{"compound": "C_Si defect near the polar-face SiO2/4H-SiC interface", "system": "5.8 Å inside 4H-SiC from interface 1, where its Si face (0001) meets SiO2, site bonded to 4 C", "method": "HISS", "remark": "one site in one model; the same calculation in HSE06 missed its lab check", "defect level (+1/0) above EV of 4H-SiC [eV]": 0.14}